Simulation summary

At the RPBE level, the ZnZr8N4(310) surface (No. 87) shows an E_ad of O using RPBE of -2.777 eV.

At the RPBE level, the TaFePd6(001) surface (No. 123) (slab: large) shows an E_ad of O using RPBE of -0.07 eV, a RPBE adsorption energy of CO of -1.09 eV and a RPBE adsorption energy difference ΔE_O − ΔE_CO of 1.017 eV.

According to RPBE, the (103) surface of YAu2Si2 (I4/mmm) has an E_ad of O using RPBE of -1.29 eV.

According to RPBE, NbW4 (No. 166) has an E_ad of O using RPBE of -1.74 eV and a RPBE adsorption energy difference ΔE_O − ΔE_CO of -0.06 eV.

At the RPBE level, the ZrNbB2(111) surface (No. 38) (slab: large) shows an E_ad of O using RPBE of -2.055 eV.

According to RPBE, the V4AlC3 MAX phase(10-10) surface (No. 194) has an E_ad of O using RPBE of -1.639 eV.

According to RPBE, the ZrFe4Al8(100) surface (No. 139) has an E_ad of O using RPBE of -1.66 eV, an E_ad of N using RPBE of -1.05 eV and a DFT-RPBE ΔΔE_ads(N − O) of 0.614 eV.

According to RPBE, the (11-20) surface of CdIn4Sb4S (R3m) (remark: relaxed again to a volume 9% larger than its try's) has an E_ad of O using RPBE of 0.93 eV, a RPBE adsorption energy of CO of -0.05 eV and a RPBE adsorption energy difference ΔE_O − ΔE_CO of 0.98 eV.